Simulation summary

According to transition-state theory on HSE06-D3(BJ)//r2SCAN+rVV10 with a ωB97M-V cluster correction, the reaction H(g) + Br* → HBr(g) (abstraction by a radical) at a surface Si atom on Br-covered Si(001)-2×1 (2.36 nm² cell) (remark: r2SCAN+rVV10 missed its lab check on barriers) has a log10 of the rate in s⁻¹ per unoccupied site for gas-phase reactant at 1 Torr crossing the barrier at 400 °C of 3.2, a log10 of the rate in s⁻¹ per unoccupied site for gas-phase reactant at 1 Torr crossing the barrier at 600 °C of 3.8, a log10 of the rate in s⁻¹ per unoccupied site for gas-phase reactant at 1 Torr crossing the barrier at 800 °C of 4.2 and a log10 of the rate in s⁻¹ per unoccupied site for gas-phase reactant at 1 Torr crossing the barrier at 1000 °C of 4.5. According to transition-state theory on RPBE//r2SCAN+rVV10, the etch step (*N)SiF3 + H2O(g) → *NH + SiF3(OH)(g) (H2O breaking the last Si-N back bond; once the site has reacted with 2 HF; the site also has a dative bond to *NH2) on amorphous Si3N4 with 4.3 NH2 and 4.3 NH per nm² (at the Si that starts bonded to F at 1.61, F at 1.61, F at 1.63, N at 1.73 and N at 2.15 Å, whose 1.73 Å bond breaks, 1.16 nm² cell) (remark: r2SCAN+rVV10 missed its lab check on barriers; its edge-sharing tetrahedra may be unusually reactive; one patch of a glass that a learned potential made; one site of one small amorphous model; the surface is metastable, as it has a lower form) has a log10 of the forward rate per vacant site (s⁻¹) from the gas at a reactant partial pressure of 1 Torr and 25 °C of -20.8, a log10 of the forward rate per vacant site (s⁻¹) from the gas at a reactant partial pressure of 1 Torr and 250 °C of -11.4 and a log10 of the forward rate per vacant site (s⁻¹) from the gas at a reactant partial pressure of 1 Torr and 600 °C of -6.2. According to transition-state theory on HSE06-D3(BJ)//r2SCAN+rVV10 with a ωB97M-V cluster correction, the reaction H2Se(g) → SeH* + H* (dissociative adsorption) at two bonded surface atoms (bare Ge and bare Ge) on otherwise H-covered Ge(110) (1.36 nm² cell) (remark: r2SCAN+rVV10 missed its lab check on barriers) has a log10 of the rate in s⁻¹ per unoccupied site for gas-phase reactant at 1 Torr crossing the barrier at 300 °C of 4.3, a log10 of the rate in s⁻¹ per unoccupied site for gas-phase reactant at 1 Torr crossing the barrier at 400 °C of 4.0, a log10 of the rate in s⁻¹ per unoccupied site for gas-phase reactant at 1 Torr crossing the barrier at 500 °C of 3.7, a log₁₀ of the first-order rate constant for reaction from the adsorbed state, in s⁻¹, at 300 °C of 8.8, a log₁₀ of the first-order rate constant for reaction from the adsorbed state, in s⁻¹, at 400 °C of 9.3 and a log₁₀ of the first-order rate constant for reaction from the adsorbed state, in s⁻¹, at 500 °C of 9.7. At the transition-state theory on r2SCAN+rVV10 level, the etch step (*O)2Si(OH)2 + HF(g) → (*O)SiF(OH)2 + *OH (HF breaking the Si-O back bond) on amorphous SiO₂ (4.1 OH/nm²) (at a site where one Si atom starts bonded to O at 1.60, O at 1.63, O at 1.64, O at 1.64 Å, 1.45 nm² cell) (remark: this method missed its lab check on barriers; one patch of a glass that a learned potential made; one site of one small amorphous model; the surface is metastable, as it has a lower form) shows a base-10 logarithm of the forward rate per unoccupied site in s⁻¹, from the gas at 1 Torr, 250 °C of -1.0, a base-10 logarithm of the forward rate per unoccupied site in s⁻¹, from the gas at 1 Torr, 600 °C of 0.5, a log10 of the first-order rate constant in s⁻¹ for reaction of the adsorbed reactant at 25 °C of -4.8, a log10 of the first-order rate constant in s⁻¹ for reaction of the adsorbed reactant at 250 °C of 2.5 and a log10 of the first-order rate constant in s⁻¹ for reaction of the adsorbed reactant at 600 °C of 6.4. According to transition-state theory on ωB97M-V//r2SCAN+rVV10, the reaction Si2H6(g) → SiH3* + SiH3* (dissociative adsorption; SiH3 goes to the Si atom and SiH3 to the Ge atom) at the two atoms of one dimer (bare Si and bare Ge) on H-terminated Si(001)-(2×1) except at the reaction site (2.36 nm² cell) (remark: r2SCAN+rVV10 missed its lab check on barriers) has a log10 of the rate in s⁻¹ per unoccupied site for gas-phase reactant at 1 Torr crossing the barrier at 400 °C of 0.6, a log10 of the rate in s⁻¹ per unoccupied site for gas-phase reactant at 1 Torr crossing the barrier at 600 °C of 0.9, a log10 of the rate in s⁻¹ per unoccupied site for gas-phase reactant at 1 Torr crossing the barrier at 800 °C of 1.1, a log10 of the rate in s⁻¹ per unoccupied site for gas-phase reactant at 1 Torr crossing the barrier at 1000 °C of 1.2, a log₁₀ of the first-order rate constant for reaction from the adsorbed state, in s⁻¹, at 400 °C of 6.9 and a log₁₀ of the first-order rate constant for reaction from the adsorbed state, in s⁻¹, at 600 °C of 8.1. According to transition-state theory on rev-vdW-DF2//r2SCAN+rVV10, the reaction O-H* + SiH3(NSi2H6) → O-SiH3* + disilazane (first ligand exchange) on hydroxylated m-HfO₂(1̄11) with 2.3 terminal and 2.3 bridging OH groups per nm² (1.31 nm² cell) (remark: r2SCAN+rVV10 missed its lab check on barriers; other bonds change too; the products lie above the transition state) has a log10 of the rate in s⁻¹ per unoccupied site for gas-phase reactant at 1 Torr crossing the barrier at 200 °C of 3.8, a log10 of the rate in s⁻¹ per unoccupied site for gas-phase reactant at 1 Torr crossing the barrier at 300 °C of 3.0 and a log10 of the rate in s⁻¹ per unoccupied site for gas-phase reactant at 1 Torr crossing the barrier at 400 °C of 2.4.